Calculated properties

| formula | case | functional | remark | transition level above valence band of monoclinic HfO2 (0/-2) [eV] |
|---|---|---|---|---|
| O vacancy with added H and F near the interface of monoclinic HfO2(001) on amorphous SiO2 | distance to interface 1 = 0.2 Å, in m-HfO2 | HISS | one site in one model; the same calculation in HSE06 missed its lab check | 6.09 |